Simulation summary

With r2SCAN+rVV10, we obtain for Cs$_3$Pb$_2$I$_3$Cl$_4$ [Immm, #71] an energy above hull (E$_{hull}$) of 67 meV atom⁻¹, a cohesion energy of 3.10 eV/atom, a mass density of 4.23 g/cc and an E$_{form}$ (SOC) of -1.542 eV/atom.

With r2SCAN, we obtain for HfZnGaAl [Pmmm] a magnitude of the Zn quadrupole coupling constant of 14.6 MHz, a highest Zn NQR frequency of 4.22 MHz, a Ga-site V$_{zz}$ of 8.50 ×10²¹ V/m², an asymmetry parameter of the electric field gradient at Ga of 0.04, a magnitude of the Ga quadrupole coupling constant of 35.1 MHz and a highest Ga NQR frequency of 17.6 MHz.

Calculations on Fe6O5F7 [P1] with HSE06 yield a magnitude of the largest Fe magnetic moment within atomic spheres of 4.00 μ_B and a magnitude of the largest O magnetic moment within atomic spheres of 0.24 μ_B.

With r2SCAN+U, we obtain for β-FeSO$_4$ a B/G of 1.91, a longitudinal sound velocity v$_L$ of 6.07 km/s, a v$_t$ of 3.37 km/s, a Debye sound velocity v$_D$ of 3.75 km/s, a Θ$_D$ of 489 K and a κ$_{min}$ of 1.4 W/(m·K).

With r2SCAN, we obtain for YSc$_2$AgO [P4/mmm, #123] a number of electrons in occupied 4d states per Y atom of 2.2, an Y 4d-band center vs. E$_F$ (occupied states) of -1.86 eV, a number of electrons in occupied 3d states per Sc atom of 1.8, a Sc 3d-band center vs. E$_F$ (occupied states) of -1.53 eV, a number of electrons in occupied 4d states per Ag atom of 9.7 and an Ag 4d-band center vs. E$_F$ (occupied states) of -4.82 eV.

With r2SCAN, we obtain for Co$_2$RuZnN [P4/mmm, #123] a volume of 11 Å³ per atom.

With r2SCAN, we obtain for 121Sb Mössbauer spectroscopy of SrPt$_2$SnSb [P2$_1$/m, #11] a Sb isomer shift relative to InSb of -0.13 mm/s, an e²qQ for Sb of 7.56 mm/s, a Sb-site V$_{zz}$ of -17.2 ×10²¹ V/m² and an asymmetry parameter of the electric field gradient at Sb of 0.41.

Calculations on K$_4$Ni(N$_3$)$_6$·2H$_2$O [P$\bar{1}$, #2] with HSE06 yield a theoretical bandgap energy of 4.0 eV.

With r2SCAN, we obtain for Y3C2Bi [P63/mmc] a volume of 21 Å³ per atom.

With r2SCAN+rVV10, we obtain for Hg3In2Se5S [R3] a selenium 4p band centre (filled states only, valence band top at zero) of -2.40 eV, a number of electrons in occupied 3p states per S atom of 4.9 and a sulfur 3p band centre (filled states only, valence band top at zero) of -2.55 eV.

Calculations on Sc$_4$Ir$_3$Zn [I4/mmm, #139] with r2SCAN yield a reflectivity for light of wavelength 450 nm of 34 %, a reflectivity for light of wavelength 550 nm of 41 %, a reflectivity for light of wavelength 633 nm of 57 % and a reflectivity for light of wavelength 650 nm of 59 %.

With r2SCAN+rVV10, we obtain for C$_3$H$_{12}$BN [P2$_1$/c, #14] a magnitude of the N quadrupole coupling constant of 1.75 MHz and a highest N NQR frequency of 1.57 MHz.

Calculations on MgIrSi [Pnma, #62] with r2SCAN yield a shear modulus of 69.3 GPa, a Young's modulus of 182 GPa, a Poisson's ratio of 0.31, a mass density of 8.81 g/cc, a bulk modulus of elasticity of 158 GPa and a Ranganathan–Ostoja-Starzewski anisotropy index of 0.24.

Calculations on Na$_2$S$_3$ [C2/c, #15] with r2SCAN yield an electron effective mass along [101] of 0.37 m0, an electron effective mass m$_e$* along the b direction of 3.4 m0 and an electron effective mass along a direction 6° from [10$\bar{1}$] of 23 m0.

Calculations on YW$_2$Si$_2$ [I4/mmm, #139] with r2SCAN yield a mass density of 9.72 g/cc.

Calculations on Ca$_2$PtZn$_4$Ga$_3$ [P$\bar{4}$m2, #115] with r2SCAN yield a N(E$_F$) of 0.42 per eV per atom.

Calculations on WPd7 [I4/mmm] with r2SCAN yield a mean Bader effective charge Q$_B$ of W of 1.20 e and a mean Bader effective charge Q$_B$ of Pd of -0.17 e.

Calculations on BaBeP$_2$O$_7$ [P$\bar{1}$, #2] with r2SCAN shifted to the HSE06 gap yield an absorption threshold for vertical transitions at α = 1 μm⁻¹ of 8.16 eV, a theoretical blueshift of the absorption onset from the bandgap of 0.43 eV, an absorption threshold for vertical transitions at α = 10 μm⁻¹ of 8.77 eV, a direct contribution to the absorption coefficient at 589 nm of 0.00 per μm and a theoretical maximum power conversion efficiency of a 0.5 μm thick solar cell from direct absorption of 0.0 %.

Calculations on CsSbSiS$_4$ [P2$_1$/m, #11] with r2SCAN+rVV10 yield an energy above hull (E$_{hull}$) of 22 meV atom⁻¹, a cohesion energy of 3.83 eV/atom, a mass density of 3.52 g/cc and an E$_{form}$ (SOC) of -0.874 eV/atom.

Calculations on BaCaGa [C2/m, #12] with r2SCAN yield an unscreened Drude plasma energy of 3.17 eV, a lowest principal unscreened plasma frequency of 2.78 eV, a first (lowest) plasmon energy of 9.22 eV, a −ε$_1$/ε$_2$ at 633 nm of 0.49, a fraction of incident sunlight absorbed by an opaque specimen of 42 % and a visible light transmission (VLT) through a 10 nm film of 42 %.

Calculations on Fe$_4$Co$_4$Ni$_5$ [I4/m, #87] with r2SCAN yield an elastic stiffness constant C$_{11}$ of 270 GPa, an elastic stiffness constant C$_{12}$ of 175 GPa, an elastic stiffness constant C$_{13}$ of 171 GPa, an elastic stiffness constant C$_{33}$ of 251 GPa, an elastic stiffness constant C$_{44}$ of 138 GPa and an elastic stiffness constant C$_{66}$ of 114 GPa.

With r2SCAN, we obtain for Ti$_2$SiSb$_3$ [P$\bar{4}$m2, #115] a wavelength at the reflectance minimum of 410 nm and a R at the reflectance dip of 53 %.

With r2SCAN, we obtain for La5CoAl2 [Pbam] a wavelength at the reflectance minimum of 610 nm and a R at the reflectance dip of 56 %.

Calculations on ordered YIn$_{1.5}$Ga$_{1.5}$ [Pmmm, #47] with r2SCAN yield a N(E$_F$) of 0.40 per eV per atom.